formula	symmetry	system	theory	result
Ta3W2C5	Immm	-	HSE06 hybrid DFT	density of states within about 0.2 eV of the Fermi energy 0.304 states/eV per atom
MnK₂Cl₄Br₂	#139	(101) surface plane, 5.7 Å film	GGA-PBEsol	largest atomic spin magnetic moment 2.832 Bohr magnetons